With r²SCAN+rVV10, we obtain for TlF (Pmmn) a lowest optical vibration at Γ of 59 cm⁻¹, a highest vibration at Γ, with the longitudinal shift of 316 cm⁻¹ and a least principal static permittivity of 9.18.
Calculations on BaCd2I6 (barium cadmium iodide) (P2/c) with r²SCAN+rVV10 yield a lowest optical vibration at Γ of -3 cm⁻¹, a highest vibration at Γ, with the longitudinal shift of 178 cm⁻¹ and a least principal static permittivity of 6.79.
With r²SCAN+rVV10, we obtain for Ga2TeSe4 (I4/m) a lowest optical vibration at Γ of 84 cm⁻¹ and a highest vibration at Γ, with the longitudinal shift of 289 cm⁻¹.
With r²SCAN+rVV10, we obtain for NaSnSbTe3 (P3m1) a lowest optical vibration at Γ of 47 cm⁻¹ and a highest vibration at Γ, with the longitudinal shift of 178 cm⁻¹.
Calculations on K2ZnTe2 (potassium zinc telluride) (Ibam) with r²SCAN+rVV10 yield a lowest optical vibration at Γ of 50 cm⁻¹ and a highest vibration at Γ, with the longitudinal shift of 190 cm⁻¹.
Calculations on HgV2O6 (P-1) with r²SCAN+rVV10 yield a lowest optical vibration at Γ of 70 cm⁻¹, a highest vibration at Γ, with the longitudinal shift of 1056 cm⁻¹ and a least principal static permittivity of 7.67.
Calculations on K2NiP2 (potassium nickel phosphide) (Cmcm) with r²SCAN+rVV10 yield a lowest optical vibration at Γ of 88 cm⁻¹ and a highest vibration at Γ, with the longitudinal shift of 503 cm⁻¹.
Calculations on Pb2Ru(CN)6 (P-3) with r²SCAN+rVV10 yield a lowest optical vibration at Γ of 64 cm⁻¹ and a highest vibration at Γ, with the longitudinal shift of 2179 cm⁻¹.
With r²SCAN+rVV10, we obtain for Cs2CuPSe4 (C2) a lowest optical vibration at Γ of 24 cm⁻¹ and a highest vibration at Γ, with the longitudinal shift of 435 cm⁻¹.
Calculations on BiC2O3 (C2/m) with r²SCAN+rVV10 yield a lowest optical vibration at Γ of 51 cm⁻¹ and a highest vibration at Γ, with the longitudinal shift of 1812 cm⁻¹.
Calculations on LiTlRe2O8 (P-3) with r²SCAN+rVV10 yield a lowest optical vibration at Γ of 48 cm⁻¹ and a highest vibration at Γ, with the longitudinal shift of 1011 cm⁻¹.
Calculations on YSI (Pmmn) with r²SCAN+D4 yield a lowest optical vibration at Γ of 40 cm⁻¹ and a highest vibration at Γ, with the longitudinal shift of 354 cm⁻¹.
Calculations on Sr3As10P4 (P2_1/c) with r²SCAN+rVV10 yield a lowest optical vibration at Γ of 36 cm⁻¹ and a highest vibration at Γ, with the longitudinal shift of 418 cm⁻¹.
With r²SCAN+rVV10, we obtain for Tl2CdSnSe4 (thallium cadmium tin selenide) (I-42m) a lowest optical vibration at Γ of 25 cm⁻¹ and a top vibration frequency of 249 cm⁻¹.
Calculations on NaAlSiO4 (P21/c) with r²SCAN+rVV10 yield a lowest optical vibration at Γ of 53 cm⁻¹ and a highest vibration at Γ, with the longitudinal shift of 1184 cm⁻¹.
Calculations on K2Na2Se3S3 (P2_1) with r²SCAN+rVV10 yield a lowest optical vibration at Γ of 29 cm⁻¹ and a highest vibration at Γ, with the longitudinal shift of 382 cm⁻¹.
With r²SCAN+rVV10, we obtain for alpha-BaSn(PO4)2 a lowest optical vibration at Γ of 61 cm⁻¹ and a highest vibration at Γ, with the longitudinal shift of 1201 cm⁻¹.
Calculations on BaGa2SnSe6 (barium gallium tin selenide) (P1) with DFT (r2SCAN) yield a lowest optical vibration at Γ of 39 cm⁻¹ and a highest vibration at Γ, without the longitudinal shift of 266 cm⁻¹.
With r²SCAN+rVV10, we obtain for Hg2I3Br (Cm) a lowest optical vibration at Γ of 12 cm⁻¹ and a highest vibration at Γ, with the longitudinal shift of 223 cm⁻¹.
With r²SCAN+rVV10, we obtain for potassium metasilicate (K2SiO3) (Cmcm) a lowest optical vibration at Γ of 82 cm⁻¹ and a highest vibration at Γ, with the longitudinal shift of 1098 cm⁻¹.
With r²SCAN+rVV10, we obtain for Tl2SeI2Br4 (I4/m) a lowest optical vibration at Γ of 20 cm⁻¹, a highest vibration at Γ, with the longitudinal shift of 228 cm⁻¹ and a mean frequency of the polar vibrations of 36 cm⁻¹.
Calculations on TlLuTe2 (thallium lutetium telluride) (R-3m) with r²SCAN+rVV10 yield a lowest optical vibration at Γ of 43 cm⁻¹, a highest vibration at Γ, with the longitudinal shift of 160 cm⁻¹ and a mean frequency of the polar vibrations of 70 cm⁻¹.
Calculations on HgAsS3 (P-1) with r²SCAN+rVV10 yield a lowest optical vibration at Γ of 30 cm⁻¹ and a highest vibration at Γ, with the longitudinal shift of 492 cm⁻¹.
Calculations on IrBr3 (C2/m) with r²SCAN+rVV10 yield a lowest optical vibration at Γ of 81 cm⁻¹ and a highest vibration at Γ, with the longitudinal shift of 230 cm⁻¹.